Calculations on the gas-phase dissociative ionization e⁻ + BCl3(NCMe) → BCl3 + MeCN⁺ + 2 e⁻ (NCMe: acetonitrile) with r2SCAN-D4//ωB97X-D3(BJ) (remark: not checked against measurements) yield a thermochemical onset at 0 K of 12.03 eV.

Calculations on the gas-phase dissociative ionization e⁻ + AlHEt → AlH⁺ + C2H5 + 2 e⁻ with B2GP-PLYP-D3(BJ)//ωB97X-D3(BJ) (remark: not checked against measurements) yield a thermochemical onset at 0 K of 9.82 eV.

Calculations on the gas-phase dissociative electron attachment e⁻ + iPr-fmd → (CH3)2CHNCHNC(CH3)2 + H⁻ (parent molecule: the neutral radical of the N,N'-diisopropylformamidinato ligand) with PBE0-D3(BJ)//ωB97X-D3(BJ) (remark: not checked against measurements) yield a thermochemical onset at 0 K of 0.90 eV.

Calculations on the gas-phase EI fragmentation ReO2Cl3 + e⁻ → [ReO2Cl2]⁺ + Cl + 2e⁻ with ωB97M-V//ωB97X-D3(BJ) (remark: not checked against measurements) yield a thermochemical onset at 0 K of 10.82 eV.

With ωB97M-V//ωB97X-D3(BJ), we obtain for the gas-phase dissociative electron attachment e⁻ + Rh(acac)(C2H4)2 → Rh(C2H4)2⁻ + acac (acac: acetylacetonato) (remark: not checked against measurements) a thermochemical onset at 0 K of 2.72 eV.

With B2GP-PLYP-D3(BJ)//ωB97X-D3(BJ), we obtain for the gas-phase ion-pair formation e⁻ + NEt2 → CH3CH2NCH2⁺ + CH3⁻ + e⁻ (parent molecule: diethylaminyl radical) (remark: not checked against measurements) a thermochemical onset at 0 K of 9.82 eV.

Calculations on the gas-phase EI fragmentation SiO(OH) + e⁻ → [Si(OH)]⁺ + O + 2e⁻ with PBE0-D3(BJ)//ωB97X-D3(BJ) (remark: not checked against measurements) yield a thermochemical onset at 0 K of 12.36 eV.

With PBE0-D3(BJ)//ωB97X-D3(BJ), we obtain for dissociative electron attachment to gas-phase CHClBrI yielding H⁻ and CClBrI (remark: not checked against measurements) a thermochemical onset at 0 K of 3.15 eV.

With PBE0-D3(BJ)//ωB97X-D3(BJ), we obtain for the gas-phase dissociative ionization e⁻ + Zr(OMe)3 → Zr(OMe)2 + OCH3⁺ (rearranged) + 2 e⁻ (remark: not checked against measurements; a ground state's spin is unsure) a thermochemical onset at 0 K of 12.39 eV.

Calculations on the dipolar dissociation (DD) channel e⁻ + HfH2F → F⁻ + [HfH2]⁺ + e⁻ (gas phase) with CCSD(T)//ωB97X-D3(BJ) (remark: not checked against measurements; a structure keeps a stray imaginary mode) yield a thermochemical onset at 0 K of 10.79 eV.

Calculations on the dipolar dissociation (DD) channel e⁻ + RhBr(CO)2 → Br⁻ + [Rh(CO)2]⁺ + e⁻ (gas phase) with B2GP-PLYP-D3(BJ)//ωB97X-D3(BJ) (remark: not checked against measurements; a ground state's spin is unsure) yield a thermochemical onset at 0 K of 7.92 eV.

Calculations on the gas-phase dissociative ionization e⁻ + WCl(OH) → W(OH)⁺ + Cl + 2 e⁻ with PBE0-D3(BJ)//ωB97X-D3(BJ) (remark: not checked against measurements; a ground state's spin is unsure) yield a thermochemical onset at 0 K of 11.99 eV.

With r2SCAN-D4//ωB97X-D3(BJ), we obtain for the gas-phase dissociative electron attachment e⁻ + GaH → Ga⁻ + H (remark: not checked against measurements; an atom's spin-orbit lowering may be too small) a thermochemical onset at 0 K of 2.32 eV.

With B2GP-PLYP-D3(BJ)//ωB97X-D3(BJ), we obtain for the gas-phase dissociative ionization e⁻ + CoCp(CO)(N2) → CoCp(CO) + N2⁺ + 2 e⁻ (remark: not checked against measurements; a ground state's spin is unsure) a thermochemical onset at 0 K of 16.66 eV.

With ωB97M-V//ωB97X-D3(BJ), we obtain for the gas-phase electron-impact dissociative ionization RhCl2(NH2) + e⁻ → Cl⁺ + RhCl(NH2) + 2e⁻ (remark: not checked against measurements; a ground state's spin is unsure) a thermochemical onset at 0 K of 15.63 eV.

Calculations on the gas-phase dissociative electron attachment e⁻ + Mg(allyl) → Mg + allyl⁻ with PBE0-D3(BJ)//ωB97X-D3(BJ) (remark: not checked against measurements) yield a thermochemical onset at 0 K of 0.24 eV.

With B2GP-PLYP-D3(BJ)//ωB97X-D3(BJ), we obtain for the gas-phase dissociative electron attachment e⁻ + TiF4(SMe2) → TiF3(SMe2)⁻ (as loosely held pieces) + F (remark: not checked against measurements) a thermochemical onset at 0 K of 5.14 eV.

Calculations on the gas-phase dissociative electron attachment e⁻ + GeH2(OH) → GeH(OH)⁻ + H with r2SCAN-D4//ωB97X-D3(BJ) (remark: not checked against measurements) yield a thermochemical onset at 0 K of 1.21 eV.

Calculations on the gas-phase dissociative electron attachment e⁻ + Mg(EtCp)2 → Mg(EtCp)⁻ + EtCp with ωB97M-V//ωB97X-D3(BJ) (remark: not checked against measurements) yield a thermochemical onset at 0 K of 2.38 eV.

Calculations on the gas-phase dissociative electron attachment e⁻ + In(allyl)Me → InMe + allyl⁻ with ωB97M-V//ωB97X-D3(BJ) (remark: not checked against measurements) yield a thermochemical onset at 0 K of 0.03 eV.

With PBE0-D3(BJ)//ωB97X-D3(BJ), we obtain for the gas-phase dissociative ionization e⁻ + Ru(CO)4(PMe3) → Ru(CO)3(PMe3) + CO⁺ + 2 e⁻ (remark: not checked against measurements) a thermochemical onset at 0 K of 15.58 eV.

With ωB97M-V//ωB97X-D3(BJ), we obtain for the gas-phase ion-pair formation e⁻ + ZnCl(OtBu) → Zn(OtBu)⁺ + Cl⁻ + e⁻ (remark: not checked against measurements) a thermochemical onset at 0 K of 8.95 eV.

With B2GP-PLYP-D3(BJ)//ωB97X-D3(BJ), we obtain for the gas-phase electron-impact dissociative ionization Al(CF3)Cl + e⁻ → Cl⁺ + Al(CF3) + 2e⁻ (remark: not checked against measurements) a thermochemical onset at 0 K of 16.28 eV.

With PBE0-D3(BJ)//ωB97X-D3(BJ), we obtain for the gas-phase dissociative ionization e⁻ + 2-C5F8 → C2F5⁺ + CF3CC + 2 e⁻ (parent molecule: octafluoro-2-pentyne) a thermochemical onset at 0 K of 14.45 eV.